First-principles data

At the PBEsol + Landauer transport level, Cl solute at the fcc Ir Σ3 (112)[1-10] STGB (dopant on Ir site, 5.52 dopant atoms/nm²) (remark: the same calculation in r2SCAN missed its lab check on pure metals' clean boundaries; may not be converged) shows a specific resistance added to the clean boundary's of 0.23 fΩ m², a specific resistance of 0.793 fΩ m², a mean electron reflection probability of 61.5 % and a Landauer conductance per area of 0.7757 ×10¹⁵ S/m².